According to LAK on r2SCAN geometries, an H atom (neighbours Ga at 1.56 Å (which has 3 O); nearest O at 2.65 and 2.73 Å) at interstitial H (charge -1; as H on metal; nearest metals Ga at 1.6 Å, Zn at 2.4 Å, Ga at 3.3 Å, Zn at 3.4 Å and Zn at 3.5 Å) in amorphous InGaZnO4 of low density (4.75 g/cm³) (remark: such values missed their lab check, which had only other elements; a learned potential made the glass; usually not the lowest form at this charge) has a nuclear quadrupole coupling constant C_Q of ²H of 0.072 MHz and a quadrupolar asymmetry parameter ηQ of 0.09.